DFT results

Within PBEsol, niobium cobalt silicide (NbCoSi) [F-43m] is found to have a computed energy gap of 0.84 eV. Within SCAN+rVV10, Pu4SeS3 [Pm-3m] (+2.4% biaxial strain in the (001) plane, other dimensions held) is found to have a computed energy gap of 0.00 eV.